Compound, System, Functional, Remark, IR intensity per cell summed over both in-plane directions [km/mol]
α-cristobalite SiO2(101) surface with 4.9 single silanol groups per nm², "band of the rock of CH3 bonded to C (mixed with the rock of CH2 bonded to C and Ru; the higher in wavenumber of 2 such; one mode per cell) at the reacting site after the step O-H* + Ru(EtCp)(dmpd) → O-Ru(dmpd)* + EtCpH (dmpd = 2,4-dimethylpentadienyl), in-plane cell area of 1.6 nm²", PBEsol, "not checked against measurements; the product may have lower forms; rough, from few k-points", 3.6